1. a-In-Zn-O (cation ratio In:Zn = 5:1), O atom (bonded to 3 In; 3.33 Å from the defect) at interstitial H (charge -1; as H on metal; nearest metals In at 1.8 Å, In at 1.9 Å, Zn at 2.2 Å, Zn at 3.5 Å and In at 3.5 Å): r²SCAN (remark: not checked against measurements; a learned potential made the glass; usually not the lowest form at this charge; without the cell's charged background, about 0.2 eV higher per unit of positive charge; with the core hole its sign may differ) initial-state O 1s binding-energy shift (relative to its element's mean in the defect-free film) -0.12 eV, initial-state O 1s binding-energy shift (relative to the same atom without the defect) -0.03 eV
2. amorphous In-Zn oxide (In:Zn = 2:1), O atom (bonded to 4 In; 2.90 Å from the defect) at an O vacancy holding one H (charge +1; as H on metal; the missing O was bonded to 3 In and 1 Zn; nearest metals In at 1.9 Å, In at 2.3 Å, In at 2.3 Å, Zn at 2.7 Å and In at 3.3 Å): r²SCAN (remark: not checked against measurements; a learned potential made the glass; without the cell's charged background, about 0.2 eV higher per unit of positive charge; with the core hole its sign may differ) initial-state O 1s binding-energy shift (relative to its element's mean in the defect-free film) -0.14 eV, initial-state O 1s binding-energy shift (relative to the same atom without the defect) 0.08 eV
3. amorphous In-Ga oxide (In:Ga = 1:2), O atom (bonded to 2 In and 1 Ga; 3.79 Å from the defect) at an O vacancy holding one H (charge +1; as H on metal; the missing O was bonded to 3 Ga; nearest metals Ga at 1.6 Å, Ga at 2.8 Å, Ga at 2.9 Å, In at 3.1 Å and Ga at 3.5 Å): r²SCAN (remark: not checked against measurements; a learned potential made the glass; without the cell's charged background, about 0.2 eV higher per unit of positive charge; with the core hole its sign may differ) initial-state O 1s binding-energy shift (relative to its element's mean in the defect-free film) -0.21 eV, initial-state O 1s binding-energy shift (relative to the same atom without the defect) -0.05 eV
4. amorphous InGaZnO_x (In/Ga/Zn molar ratio 1/1/2), O atom (bonded to 1 In, 1 Ga and 2 Zn; 3.23 Å from the defect) at interstitial H (charge +1; as a hydroxyl; nearest metals Zn at 2.4 Å, Zn at 2.6 Å, Zn at 2.8 Å, Ga at 2.9 Å and In at 3.0 Å): r²SCAN (remark: not checked against measurements; a learned potential made the glass; includes a lasting rearrangement of the glass; without the cell's charged background, about 0.2 eV higher per unit of positive charge; with the core hole its sign may differ) initial-state O 1s binding-energy shift (relative to its element's mean in the defect-free film) 0.35 eV, initial-state O 1s binding-energy shift (relative to the same atom without the defect) -0.12 eV
5. a-In-Zn-O (cation ratio In:Zn = 1:2), O atom (bonded to 1 In and 3 Zn; 3.62 Å from the defect) at an O vacancy holding one H (charge -1; as H on metal; the missing O was bonded to 4 Zn; nearest metals Zn at 1.8 Å, Zn at 1.8 Å, Zn at 2.0 Å, Zn at 2.1 Å and Zn at 2.9 Å): r²SCAN (remark: not checked against measurements; a learned potential made the glass; it may ionize in a larger cell; metals trap two of the electrons, and in HSE06 such forms are almost never as stable as charge +1; without the cell's charged background, about 0.2 eV higher per unit of positive charge; with the core hole its sign may differ) initial-state O 1s binding-energy shift (relative to its element's mean in the defect-free film) -0.11 eV, initial-state O 1s binding-energy shift (relative to the same atom without the defect) 0.00 eV
6. amorphous InGaZnO_x (In/Ga/Zn molar ratio 1/2/1), O atom (bonded to 1 In and 3 Zn; 3.23 Å from the defect) at an O vacancy holding one H (charge +1; as H on metal; the missing O was bonded to 2 In, 1 Ga and 1 Zn; nearest metals Zn at 2.0 Å, In at 2.2 Å, In at 2.3 Å, Ga at 2.5 Å and In at 3.3 Å): r²SCAN (remark: not checked against measurements; a learned potential made the glass; without the cell's charged background, about 0.2 eV higher per unit of positive charge; with the core hole its sign may differ) initial-state O 1s binding-energy shift (relative to its element's mean in the defect-free film) 0.39 eV, initial-state O 1s binding-energy shift (relative to the same atom without the defect) 0.03 eV
7. amorphous InGaZnO_x (In/Ga/Zn molar ratio 2/3/1), O atom (bonded to 2 Ga and 1 Zn; 3.69 Å from the defect) at an O vacancy holding one H (charge -1; as H on metal; the missing O was bonded to 1 In, 2 Ga and 1 Zn; nearest metals Ga at 1.6 Å, Ga at 1.8 Å, Zn at 2.5 Å, In at 2.8 Å and Ga at 3.3 Å): r²SCAN (remark: not checked against measurements; a learned potential made the glass; metals trap two of the electrons, and in HSE06 such forms are almost never as stable as charge +1; without the cell's charged background, about 0.2 eV higher per unit of positive charge; with the core hole its sign may differ) initial-state O 1s binding-energy shift (relative to its element's mean in the defect-free film) -0.06 eV, initial-state O 1s binding-energy shift (relative to the same atom without the defect) -0.16 eV
8. a-In-Zn-O (cation ratio In:Zn = 1:1), O atom (bonded to 3 In and 1 Zn; 3.96 Å from the defect) at an O vacancy (charge +2; the missing O was bonded to 4 In; nearest metals In at 1.7 Å, In at 2.5 Å, In at 2.7 Å, In at 2.7 Å and Zn at 3.5 Å): r²SCAN (remark: not checked against measurements; a learned potential made the glass; the structure isn't a minimum in HSE06; without the cell's charged background, about 0.2 eV higher per unit of positive charge; with the core hole its sign may differ) initial-state O 1s binding-energy shift (relative to its element's mean in the defect-free film) 0.68 eV, initial-state O 1s binding-energy shift (relative to the same atom without the defect) 0.33 eV
9. amorphous InGaZnO4, O atom (bonded to 2 In and 1 Zn; 3.73 Å from the defect) at an O vacancy holding one H (charge -1; as H on metal; the missing O was bonded to 3 In and 1 Zn; nearest metals In at 2.1 Å, In at 2.1 Å, In at 2.4 Å, Zn at 2.4 Å and Zn at 3.0 Å): r²SCAN (remark: not checked against measurements; a learned potential made the glass; it may ionize in a larger cell; metals trap two of the electrons, and in HSE06 such forms are almost never as stable as charge +1; without the cell's charged background, about 0.2 eV higher per unit of positive charge; with the core hole its sign may differ) initial-state O 1s binding-energy shift (relative to its element's mean in the defect-free film) -0.86 eV, initial-state O 1s binding-energy shift (relative to the same atom without the defect) -0.25 eV
10. amorphous InGaZnO_x (In/Ga/Zn molar ratio 5/1/6), O atom (bonded to 1 In and 3 Zn; 2.73 Å from the defect) at interstitial H (charge -1; as H on metal; nearest metals Zn at 1.7 Å, In at 1.9 Å, Zn at 2.2 Å, Zn at 3.3 Å and Zn at 3.3 Å): r²SCAN (remark: not checked against measurements; a learned potential made the glass; usually not the lowest form at this charge; without the cell's charged background, about 0.2 eV higher per unit of positive charge; with the core hole its sign may differ) initial-state O 1s binding-energy shift (relative to its element's mean in the defect-free film) -0.08 eV, initial-state O 1s binding-energy shift (relative to the same atom without the defect) -0.49 eV
11. amorphous In-Ga-Zn oxide (In:Ga:Zn = 1:3:2), O atom (bonded to 2 Ga and 1 Zn; 3.52 Å from the defect) at an O vacancy (charge 0; the missing O was bonded to 2 Ga and 2 Zn; nearest metals Zn at 1.5 Å, Ga at 1.5 Å, Zn at 2.3 Å, Ga at 2.3 Å and Ga at 3.5 Å): r²SCAN (remark: not checked against measurements; a learned potential made the glass; with the core hole its sign may differ) initial-state O 1s binding-energy shift (relative to its element's mean in the defect-free film) 0.20 eV, initial-state O 1s binding-energy shift (relative to the same atom without the defect) -0.04 eV
12. amorphous InGaZnO_x (In/Ga/Zn molar ratio 3/2/1), O atom (bonded to 3 In and 2 Zn; to 3 In and 1 Zn without the defect; 3.96 Å from the defect) at an O vacancy holding one H (charge -1; as H on metal; the missing O was bonded to 1 In, 2 Ga and 1 Zn; nearest metals Ga at 1.8 Å, In at 1.9 Å, Ga at 2.3 Å, Zn at 2.3 Å and Ga at 3.5 Å): r²SCAN (remark: not checked against measurements; a learned potential made the glass; metals trap two of the electrons, and in HSE06 such forms are almost never as stable as charge +1; without the cell's charged background, about 0.2 eV higher per unit of positive charge; with the core hole its sign may differ) initial-state O 1s binding-energy shift (relative to its element's mean in the defect-free film) -0.27 eV, initial-state O 1s binding-energy shift (relative to the same atom without the defect) 0.02 eV
13. amorphous InGaZnO_x (In/Ga/Zn molar ratio 1/4/1), O atom (bonded to 2 In and 2 Ga; 3.02 Å from the defect) at an O vacancy holding one H (charge +1; as H on metal; the missing O was bonded to 1 In, 2 Ga and 1 Zn; nearest metals Ga at 1.8 Å, In at 2.3 Å, Ga at 2.8 Å, Zn at 2.9 Å and Zn at 3.2 Å): r²SCAN (remark: not checked against measurements; a learned potential made the glass; without the cell's charged background, about 0.2 eV higher per unit of positive charge; with the core hole its sign may differ) initial-state O 1s binding-energy shift (relative to its element's mean in the defect-free film) -0.01 eV, initial-state O 1s binding-energy shift (relative to the same atom without the defect) 0.14 eV
14. amorphous Ga-Zn oxide (Ga:Zn = 1:1), O atom (bonded to 2 Ga and 1 Zn; 3.35 Å from the defect) at an O vacancy (charge 0; the missing O was bonded to 3 Ga; nearest metals Ga at 1.5 Å, Ga at 1.9 Å, Ga at 2.1 Å, Zn at 3.2 Å and Zn at 3.6 Å): r²SCAN (remark: not checked against measurements; a learned potential made the glass; includes a lasting rearrangement of the glass; with the core hole its sign may differ) initial-state O 1s binding-energy shift (relative to its element's mean in the defect-free film) -0.22 eV, initial-state O 1s binding-energy shift (relative to the same atom without the defect) -0.09 eV
15. a-In-Ga-O (cation ratio In:Ga = 3:1), O atom (bonded to 4 In; 2.67 Å from the defect) (the higher in shift of 2 such) at an O vacancy holding two H (charge 0; as two H on metals; the missing O was bonded to 3 In and 1 Ga; nearest metals In at 2.1 Å, Ga at 2.2 Å, In at 2.3 Å, In at 2.4 Å and In at 3.3 Å): r²SCAN (remark: not checked against measurements; a learned potential made the glass; with the core hole its sign may differ) initial-state O 1s binding-energy shift (relative to its element's mean in the defect-free film) 0.24 eV, initial-state O 1s binding-energy shift (relative to the same atom without the defect) 0.11 eV
16. amorphous In-Ga oxide (In:Ga = 1:1), O atom (bonded to 3 In and 1 Ga; 3.38 Å from the defect) at an O vacancy with one H 2.4 Å away (charge -1; as H on metal; the missing O was bonded to 1 In and 2 Ga; the metals nearest to the vacant site are Ga at 1.3 Å, In at 1.9 Å, Ga at 2.2 Å, Ga at 3.6 Å and In at 3.6 Å): r²SCAN (remark: not checked against measurements; a learned potential made the glass; metals trap two of the electrons, and in HSE06 such forms are almost never as stable as charge +1; without the cell's charged background, about 0.2 eV higher per unit of positive charge; with the core hole its sign may differ) initial-state O 1s binding-energy shift (relative to its element's mean in the defect-free film) -0.39 eV, initial-state O 1s binding-energy shift (relative to the same atom without the defect) -0.13 eV